Formula, Space group, Functional, Remark, Result
LaZr3, #123, r2SCAN, -, mean atomic volume 26.2 Å^3/atom
CuAl2Se3Cl, #8, SevenNet-0 (machine-learned potential), without LO-TO splitting, highest phonon wavenumber at q = 0 (without LO–TO splitting) 450 cm^-1